DFT results

DFT-HSE06 gives K7Pd6Se12I [R3m, no. 160] a net magnetization of 0.00 Bohr magnetons per atom. r²SCAN+rVV10 predicts that tin(IV) selenide [P4_2/nmc, no. 137] has a net magnetization of 0.00 Bohr magnetons per atom. DFT-r2SCAN gives Bi4Rh4O13 [F-43m, no. 216] a net magnetization of 0.00 Bohr magnetons per atom. r²SCAN+rVV10 predicts that zinc telluride [P4/nmm, no. 129] has a net magnetization of 0.00 Bohr magnetons per atom.